First-principles data

- La3Ga2Ge4 in C2/m: r²SCAN absorptive part of the interband relative permittivity at 3 eV 16, absorptive part of the interband relative permittivity at 5 eV 8.2